formula & space group & system & theory & remark & result \\
\hline
Ir-Ru compound IrRu$_3$ & Pmmm & - & OFR2 & - & calculated band gap 0.00 eV \\
Pd-Ga-Al compound Pd$_2$Ga$_2$Al & P$\bar{3}$m1 & - & PET-OMat-S (machine-learned potential) & - & elastic constant C44 31.24 GPa; Poisson's ratio (Hill average) 0.343; longitudinal speed of sound in a polycrystal 4.582 km/s; transverse speed of sound in a polycrystal 2.240 km/s; elastic Debye temperature 293.2 K \\
magnesium zinc selenide (Mg$_3$Zn$_4$Se$_7$) & R3 & - & r2SCAN+rVV10 & - & volume 23.9 Å³/atom \\
Al$_2$SnSi$_3$O$_{11}$ & P1 & - & DD-r2SCANH & - & calculated band gap 6.74 eV \\
scandium lead tin oxide (Sc$_2$PbSnO$_6$) & R3 & +3% biaxial strain in the (0001) plane & SevenNet-l3i5 (machine-learned potential) & - & energy relative to the unstrained cell 19.89 meV/atom; mean in-plane stress, positive in tension 7.806 GPa \\
strontium gold arsenide (SrAuAs) & P6$_3$/mmc & - & PBEsol & - & lowest optical phonon at the zone centre (negative if imaginary) 53.14 cm⁻¹ \\
Au2MgSiO4 & C2/m & - & PBEsol & - & elastic Debye temperature 398.9 K \\
In-Y-Sn compound InYSn$_2$ & P4/mmm & - & PET-MAD-S 1.6 (machine-learned potential) & - & shear modulus (Hill average) 15.78 GPa; Young's modulus (Hill average) 43.04 GPa; elastic constant C11 61.23 GPa; elastic constant C12 50.36 GPa; elastic constant C13 41.84 GPa; elastic constant C33 85.78 GPa \\
layered perovskite Rb$_2$MgF$_4$ & - & - & vdW-DF3-opt2 & - & lowest optical phonon at the zone centre (negative if imaginary) 82.09 cm⁻¹ \\
lutetium indium sulfide (Lu$_2$In$_2$S) & R$\bar{3}$m & - & HISS & - & calculated band gap 0.00 eV \\
MgGeN2 & I-42d & - & MACE-MPA-0 (machine-learned potential) & - & lowest optical phonon at the zone centre (negative if imaginary) 227.6 cm⁻¹ \\
Ga$_2$S$_2$Se & Cc & -3% biaxial strain in the (001) plane, other dimensions held & HSE06 & without LO-TO splitting & highest zone-center phonon frequency 409 cm-1 \\
In2Al5N4As3 & R3m & - & HSE06 & - & formation energy -0.59 eV/atom \\
Hf-Nb-In-Ga compound Hf$_4$Nb$_4$InGa & Cmmm & - & HSE06 & - & density of states within about 0.2 eV of the Fermi level 0.734 states/eV per atom \\
Mg$_3$BN$_3$ & P6$_3$/m & - & PBEsol & - & lowest optical phonon at the zone centre (negative if imaginary) 233.3 cm⁻¹; mean electronic relative permittivity 5.307; mean lattice thermal conductivity at 300 K 13.85 W/(m K); lattice thermal conductivity across the c axis at 300 K 13.86 W/(m K); lattice thermal conductivity along the c axis at 300 K 13.82 W/(m K); mean lattice thermal conductivity at 300 K with a single isotope of each element 14.28 W/(m K) \\
magnesium manganese mercury telluride (MgMn$_2$Hg$_2$Te$_5$) & Imm2 & on the lattice of MgCd2Hg2Te5 & r²SCAN & - & largest spin moment on one atom 4.605 μB \\
potassium lithium telluride (KLiTe) & P6$_3$/mmc & - & PBEsol0 & - & calculated band gap 3.49 eV \\
cesium chloride (CsCl$_2$) & C2/m & - & PBEsol & - & volume 37.6 Å³/atom \\
ordered Sc$_{0.75}$In$_{0.25}$N & Pm$\bar{3}$m & - & OFR2 & - & volume 11.7 Å³/atom \\
Mg-Pd-Cu-Ga compound Mg$_3$Pd$_2$CuGa$_3$ & P$\bar{6}$2m & - & PBEsol & - & phonon-limited resistivity at 300 K 15.1 μΩ cm \\
LaTeO$_3$F & P$\bar{1}$ & -0.5% uniaxial strain along [100] & HSE06 & - & calculated band gap 5.09 eV \\
GeSi5 & P3m1 & -1.5% biaxial strain in the (0001) plane & HSE06 & - & calculated band gap 0.98 eV \\
magnesium cadmium zinc telluride (Mg$_2$CdZnTe$_4$) & Cm & - & PBEsol & - & lowest optical phonon at the zone centre (negative if imaginary) 32.79 cm⁻¹; mean electronic relative permittivity 7.009; long-wavelength refractive index (mean over directions) 2.647 \\
SrCuO$_6$I & P312 & - & r2SCAN+D4 & doubtful & hole mass (harmonic mean over directions) 4.291 m_e \\